Formula & Symmetry & Functional & Density of states within about 0.4 eV of the Fermi level [states/eV per atom] \\
\hline
Ga4 Ge1 Se4 Sn3 & Cm & HISS & 0.086 \\
lanthanum monochloride & C2/m & optPBE-vdW & 1.126 \\
1T-titanium diselenide & - & HSE06+D3(BJ) & 0.179 \\
As1 B2 Ga1 N2 & P3m1 & rVV10 & 0.191 \\